Calculated properties

orthorhombic Be2CON2 (Pmc21); AFQMC on cohesion (with the RPA's size correction); AFQMC cohesive energy 5.88 eV/atom; correlation share of E_coh 32 %
orthorhombic MgScZrN3 (Cmcm); AFQMC on cohesion (with the RPA's size correction); AFQMC cohesive energy 6.09 eV/atom; correlation share of E_coh 39 %